Calculated properties

amorphous InGaZnO4 (cooled at 270 K/ps), Ga atom (neighbours O at 1.79, 1.86, 1.86 and 1.89 Å; nearest metal Zn at 3.11 Å), defect-free, quenched sample 2
functional: r2SCAN
remark: not checked against measurements; a learned potential made the glass
Ga 1s BE shift (initial state only) vs. mean Ga BE of the defect-free film: 0.22 eV